First-principles data

Formula & Space group & Functional & Cell volume per atom [Å³/atom] \\
\hline
RbSr2BiO5 & Immm & r²SCAN & 17.3 \\
Ca2Cu2Ga & Immm & rev-vdW-DF2 & 20.4 \\